Computed values

AlPO4 [P21] by DD-RSH-CAM → computed band gap by DD-RSH-CAM 11.11 eV [measured: AlPO4 (phase not stated): optical gap = 8.1 eV]
Pb2CdTeO6 [C2/c] by DD-RSH-CAM → computed band gap by DD-RSH-CAM 4.10 eV